Simulation summary

## Zr_Al at the Σ3 (111)[1-10] STGB in CsCl-type RhAl, Γ = 1/0.61 atoms/nm²
r2SCAN results
remark: not checked against measurements
segregation energy from a substitutional site in bulk RhAl (negative if bound) (most stable site): -0.31 eV